Computed values

crystal & space group & theory & result \\
\hline
intermetallic MnCoPtZn & F$\bar{4}$3m & r2SCAN & average atomic basin volume of manganese from Bader analysis 10.4 Å^3; average atomic basin volume of cobalt from Bader analysis 12.4 Å^3; average atomic basin volume of platinum from Bader analysis 20.3 Å^3; average atomic basin volume of zinc from Bader analysis 11.1 Å^3 \\
hafnium vanadium hydride (HfV$_2$H$_4$) & I4$_1$/a & r2SCAN & second-order elastic constant C$_{11}$ 271 GPa; second-order elastic constant C$_{12}$ 135 GPa; second-order elastic constant C$_{13}$ 140 GPa; second-order elastic constant C$_{33}$ 258 GPa; second-order elastic constant C$_{44}$ 81.8 GPa; second-order elastic constant C$_{66}$ 87.8 GPa \\
BaSrGdSbO6 & P-1 & r2SCAN & electron DOS mass m$_{de}$ 0.44 m0; conduction band effective density of states N$_c$ at 300 K 7.2e+18 cm^-3; E(next same-spin CB) − E(lowest CB) 0.13 eV; energy separation to the opposite-spin conduction band minimum 0.01 eV; m$_h$ 2.0 m0; m$_h$* (DOS) 2.8 m0 \\
KCrP2Se2S5 & C2 & r2SCAN+rVV10 & net spin moment 0.00 μB/atom \\